DFT results

When Rb2ZnGe in Cmcm is calculated with r²SCAN, the lattice constant a is 10.96 Å, the lattice constant b is 7.900 Å and the lattice constant c is 6.398 Å.
We ran r²SCAN on Al5 Cu3 Ir2 in No. 12 and found that its volume is 14.3 Å³ per atom.